Computed values

Compound; System; Functional; Remark; Activation energy from the adsorbed state [eV]; ΔETS with reactants at infinite separation as reference [eV]; Reverse reaction barrier relative to the adsorbed product state [eV]; Energetic span δE, max(Ej − Ei) with state j after state i, desorption included [eV]
α-Al2O3(0001), hydroxylated, 15.3 bridging OH groups/nm²; reaction O-H* + SiMe3(NHSiMe3) → O-SiMe3* + SiMe3(NH2) (first ligand exchange), periodic surface cell, 1.37 nm²; RPBE//r2SCAN+rVV10; r2SCAN+rVV10 missed its lab check on barriers; 2.60; 3.03; 2.29; 3.03